DFT results

FeCoPt (P63/mmc) | DFT (r2SCAN) | field gradient Vzz (Pt) -5.88 ×10²¹ V/m² | field gradient's asymmetry (Pt) 0.00
Sr2GaSbO6 (I4/m), Mg on Ga's site, in the growth that favours it most | r2SCAN with HSE06 band edges | formation energy with Fermi level at valence band top (charge 0) 1.04 eV
Ge7Si9 (Pm, monoclinic) | r2SCAN + spin-orbit coupling (remark: The undoped crystal's own electrons and holes change the coefficient by 10 μV/K or more up to 10¹⁸ per cm³ at 600 K and up to 10¹⁹ at 900 K, and the second set's often at heavier doping and lower temperature too. Those values hang on the gap, and on giving electrons and holes the same relaxation time. r2SCAN usually makes a gap too narrow. HSE06 gives these bands a gap of 0.95 eV) | undoped Seebeck coefficient (best conducting, 900 K) 50 μV/K
AlRb6S4 (P63mc, hexagonal) | hybrid DFT (HSE06) | calculated least direct gap 1.07 eV
AgCoF6Li (C2/c, monoclinic) | r2SCAN+U | volume 11.9 Å³/atom
CaAg6F12 (P-1) | DFT (r2SCAN) | electrons per atom (filled shells, Ag 4d) 9.5 | band centre from the valence band top (filled shells, Ag 4d) -2.16 eV | electrons per atom (filled shells, F 2p) 5.7 | band centre from the valence band top (filled shells, F 2p) -3.72 eV
AgCdCuSe4Sn (I-4, tetragonal), aluminum on the tin site | hybrid DFT (HSE06) | transition level above valence band (0/-1) 0.03 eV | transition level below conduction band (0/-1) 0.58 eV
TlAuI6 (P-1), 197Au Mössbauer spectrum | r2SCAN+rVV10 | quadrupole splitting (Au) 1.04 mm/s | field gradient Vzz (Au) 9.53 ×10²¹ V/m² | field gradient's asymmetry (Au) 0.43
IrPdZr6 (I4/mmm, tetragonal), recoil-free γ-ray resonance absorption by iridium-193 | DFT (r2SCAN) | quadrupole splitting (Ir) -2.28 mm/s | field gradient Vzz (Ir) -14.8 ×10²¹ V/m² | field gradient's asymmetry (Ir) 0.00
FeNi14Si (P4/mmm, tetragonal) | r2SCAN + spin-orbit coupling | magnetic anisotropy constant 0.25 MJ/m³ | magnetic anisotropy energy 0.018 meV per magnetic atom | magnetic anisotropy field 0.77 T | magnetic hardness parameter 0.68 | bound on the energy product 133 kJ/m³
Br4I3K8 (C2/m, monoclinic) | r2SCAN+rVV10 | energy above hull 42 meV/atom | cohesive energy 2.87 eV/atom | density 2.71 g/cm³ | formation energy with spin-orbit coupling -1.684 eV/atom
FeHfMg2Rh4 (P4/mmm, tetragonal) | r2SCAN + spin-orbit coupling | orbital moments (spins along c, Hf) -0.009 μB | orbital moments (spins along c, Fe) 0.057 μB | orbital moments (spins along c, Rh) 0.022 μB | orbital moments (spins along a, Hf) -0.009 μB | orbital moments (spins along a, Fe) 0.061 μB | orbital moments (spins along a, Rh) 0.022 μB
GeO8Sn3 (Immm, orthorhombic), antimony on the germanium site, in the growth that favours it most | r2SCAN with HSE06 band edges (remark: further charges may be stable; Its formation energy is below zero at every Fermi level, so either the crystal takes up this defect in bulk, or a competing phase that would limit it isn't listed) | formation energy with Fermi level at valence band top (charge 0) -0.12 eV
Co2Fe2Li3O8 (P-1, triclinic) | r2SCAN+U | hole mass (at 21° from [01−1]) 1.8 m_e | hole mass (at 9° from [10−1]) 4.0 m_e
AuLa2O2 (I4/mmm, tetragonal) | DFT (r2SCAN) | field gradient Vzz (Au) 33.5 ×10²¹ V/m² | field gradient's asymmetry (Au) 0.00
Ba8AuN2 (C2/c) | r2SCAN+rVV10 | states at Fermi level 0.48 per eV per atom | unenhanced Sommerfeld coefficient 12.5 mJ/(mol K²)
CsF6IrNi (Imma, orthorhombic), recoil-free γ-ray resonance absorption by iridium-193 | DFT (r2SCAN) | quadrupole splitting (Ir) 1.82 mm/s | field gradient Vzz (Ir) 11.8 ×10²¹ V/m² | field gradient's asymmetry (Ir) 0.04
Ca2Ga3Ir4Mn (P-4m2, tetragonal) | DFT (r2SCAN) | quadrupole coupling size (Mn) 3.02 MHz | highest NQR line (Mn) 0.905 MHz
keutschite (AgAsCu2S4), hydrogen in an interstitial position | hybrid DFT (HSE06) | transition level above valence band (+1/-1) 0.61 eV | transition level below conduction band (+1/-1) 0.59 eV
BaO3Pd (P63cm, hexagonal), at 300 K | DFT (r2SCAN) | median speed (heat carriers) 4.9 km/s
Ge5SeTe4 (C2/m, monoclinic) | r2SCAN + spin-orbit coupling (remark: The undoped crystal's own electrons and holes change the coefficient by 10 μV/K or more up to 10¹⁸ per cm³ at 300 K, up to 10¹⁹ at 600 K and up to 10²⁰ at 900 K, and the second set's often at heavier doping and lower temperature too. Those values hang on the gap, and on giving electrons and holes the same relaxation time. r2SCAN usually makes a gap too narrow. HSE06 gives these bands a gap of 0.27 eV) | undoped Seebeck coefficient (best conducting, 600 K) 94 μV/K | undoped Seebeck coefficient (best conducting, 900 K) 58 μV/K
B2CaFeRu (I-4m2, tetragonal) | r2SCAN + spin-orbit coupling | orbital moments (spins along a, Fe) 0.049 μB
zinc thiogallate (100)/hafnium oxide (010) (Pbca) | r2SCAN+rVV10 | work of separation 0.97 J/m² | interface dipole 1.16 eV
IrNiZr4 (I422, tetragonal) | DFT (r2SCAN) | field gradient Vzz (Ir) -17.2 ×10²¹ V/m² | field gradient's asymmetry (Ir) 0.00 | quadrupole coupling size (Ir) 339 MHz | highest NQR line (Ir) 170 MHz
NH4NaPO3F·H2O (Pc, monoclinic) | r2SCAN+rVV10 | rms displacement along one axis at 298 K (Na) 0.132 Å | rms displacement along one axis at 298 K (P) 0.106 Å | rms displacement along one axis at 298 K (O) 0.139 Å | rms displacement along one axis at 298 K (N) 0.138 Å | rms displacement along one axis at 298 K (H) 0.188 Å | rms displacement along one axis at 298 K (F) 0.153 Å
CuAu-ordered Ga2SbAs (P-4m2), interstitial As | hybrid DFT (HSE06) | transition level above valence band (+1/0) 0.04 eV | transition level below conduction band (+1/0) 0.62 eV | transition level above valence band (0/-1) 0.40 eV | transition level below conduction band (0/-1) 0.26 eV
Au2Ga3Y2 (C2/m, monoclinic), recoil-free γ-ray resonance absorption by gold-197 | DFT (r2SCAN) | quadrupole splitting (Au) -2.07 mm/s | field gradient Vzz (Au) -17.0 ×10²¹ V/m² | field gradient's asymmetry (Au) 0.96
AuOY (P4/nmm, tetragonal), recoil-free γ-ray resonance absorption by gold-197 | DFT (r2SCAN) | quadrupole splitting (Au) 1.63 mm/s | field gradient Vzz (Au) 15.3 ×10²¹ V/m² | field gradient's asymmetry (Au) 0.00
BNa3P2 (P21/c, monoclinic), boron self-interstitial, in the growth that favours it most | r2SCAN with HSE06 band edges (remark: further charges may be stable) | formation energy with Fermi level at valence band top (charge +3) 1.23 eV | formation energy with Fermi level at valence band top (charge +2) 1.27 eV | formation energy with Fermi level at valence band top (charge +1) 1.44 eV | formation energy with Fermi level at valence band top (charge 0) 2.51 eV | formation energy with Fermi level at valence band top (charge -1) 3.85 eV | formation energy with Fermi level at valence band top (charge -2) 6.08 eV
K2RhTe3O12 (R-3m) | r2SCAN shifted to the HSE06 gap | direct absorption at 589 nm 9.0 per μm
Pt(NO3)2 (P21/c), at 300 K | r2SCAN+rVV10 | four phonon percent of heat carrying phonons scattering 8 | tunnelling percent of conductivity 3
IrNa3O8Y3 (R-3m, rhombohedral) | DFT (r2SCAN) | calculated band gap with spin-orbit coupling 0.49 eV